First-principles data

formula & space group & method & result \\
\hline
Zn5Ga2 & I4/mmm & DFT-r2SCAN & average Zn Bader charge 0.01 e; average Ga Bader charge -0.03 e \\
Ca3Y2NpN6 & C2/m & DFT-r2SCAN & convex hull distance ΔE_hull 0.0 meV per atom; crystal binding energy relative to isolated atoms 5.59 eV atom⁻¹; density 5.85 g/cm3; ΔE_f with SOC -1.641 eV atom⁻¹ \\
Mg2Rh2In & Immm & DFT-r2SCAN & shear modulus μ 34.9 GPa; Young's modulus 93.8 GPa; Poisson coefficient 0.35; density 6.90 g/cm3; bulk modulus under hydrostatic loading 91.9 GPa; elastic anisotropy (universal index) 2.1 \\
AcAg2Zn3 & P6/mmm & DFT-r2SCAN & interband imaginary permittivity ε″ at 3 eV 9.0; interband imaginary permittivity ε″ at 5 eV 5.2 \\